Calculated properties

TaAgPtPd in I-4m2, constrained to the TaRhPtPd lattice by r2SCAN => resistivity at 300 K 60 μΩ cm
LaZrPd2 in P4/mmm by r²SCAN+SOC => energy of formation -0.7 eV per atom
In2GaAlP3Sb in Cm, (001) biaxial strain, ε = -2% by PBEsol => volume 24 Å³ per atom
MgZn5CdO7 in Cm by HSE06 => energy of formation -1.6 eV per atom